DFT results

Crystal & Space group & Theory & Result \\
\hline
Mo₂NpO₆ & P4₂/mnm & r2SCAN+U & energy above hull 78 meV/atom; density 7.60 g/cm³; formation energy with spin-orbit coupling -2.574 eV/atom \\
Y₅CSe₄ & I4/mmm & r2SCAN meta-GGA & interband ε2 (0.5 eV) 27; interband ε2 (0.75 eV) 16; interband ε2 (1 eV) 8.0; interband ε2 (1.25 eV) 3.8; interband ε2 (1.5 eV) 2.5; interband ε2 (2 eV) 4.0 \\